## MgCd2TeS2 in Cc
PET-MAD-S 1.6 (machine-learned potential) results
shear modulus (Hill average): 16.59 GPa
Young's modulus (Hill average): 44.85 GPa
highest zone-centre vibration of the computed cell: 328.7 cm⁻¹
energy of mixing from MgCd2S3 and MgCd2Te3 in the Imm2 structure: 20.32 meV/atom
Poisson's ratio (Hill average): 0.351
longitudinal speed of sound in a polycrystal: 4.030 km/s

## SnGeSi in Cm, (010) surface, 4.2 Å film, hydrogen-capped
PBEsol results
theoretical band gap: 1.93 eV